First-principles data

At the r2SCAN level, U₄NiGa₁₂ in Im-3m shows a magnetic moment of 0.0 μB/atom.
According to PBEsol, CaPdZn4 in P-6m2 has a magnetic moment of 0.0 μB/atom.
At the r2SCAN level, Ge3As2Te3 in R3m shows a magnetic moment of 0.0 μB/atom.
According to r2SCAN+rVV10, LiNiN in P4/mmm has a magnetic moment of 0.0 μB/atom.
At the r2SCAN level, CsRbCl₂ in Fm-3m shows a magnetic moment of 0.0 μB/atom.
At the r2SCAN+rVV10 level, PbTe in Pm-3m shows a magnetic moment of 0.0 μB/atom.
According to r2SCAN+rVV10, LiBePO4 in Pna21 has a magnetic moment of 0.0 μB/atom.
According to r2SCAN, KZnVO4 in Cc has a magnetic moment of 0.0 μB/atom.
According to r2SCAN+rVV10, IrPtB in P-3m1 has a magnetic moment of 0.0 μB/atom.
According to r2SCAN+rVV10, PdSbPo in Pca2₁ has a magnetic moment of 0.0 μB/atom.
At the r2SCAN level, La₄Ru₃ in I-43d shows a magnetic moment of 0.0 μB/atom.
According to r2SCAN, CaSO₄ in I222 has a magnetic moment of 0.0 μB/atom.
At the r2SCAN+rVV10 level, BaHSBr in Cm shows a magnetic moment of 0.0 μB/atom.
According to r2SCAN, Sn3O4 in Pccn has a magnetic moment of 0.0 μB/atom.
At the vdW-DF-cx level, NaCl-type SnSb shows a magnetic moment of 0.0 μB/atom.
At the PBEsol level, BaRhPdAs₂ in I-4m2 shows a magnetic moment of 0.0 μB/atom.